[DFT (r2SCAN)] ordered Sn0.125Si0.875 (space group P-43m, No. 215) (remark: doubtful: it includes the strain energy of another functional's geometry): energy of mixing from Sn and Si in the Fd-3m structure = 86.75 meV/atom